Simulation summary

## baddeleyite-type hafnia, S_O-Y_Hf associate
PBE0 results
remark: the host may rearrange around S_O–Y_Hf(+5); S_O–Y_Hf(+5) may not be converged; the host may rearrange around S_O(+6); S_O(+6) may not be converged; a level of S_O–Y_Hf may be missing
complex binding energy (S_O[+6] + Y_Hf[-1] ⇌ (S_O–Y_Hf)[+5], positive = bound): 1.77 eV